Computed values

1. Ba2ZnO3 (space group Immm), +2% uniaxial strain along [100]: DFT (PBEsol) theoretical minimum vertical band gap 0.766 eV